[DFT-r2SCAN] orthorhombic Ga₉Ir₃Ho₂ (space group Cmcm): bulk modulus = 143 GPa
[DFT-r2SCAN] rhombohedral LiNO₃ (lithium nitrate) (space group R3̄c): bulk modulus = 46 GPa; vs experimental value: bulk modulus 40 GPa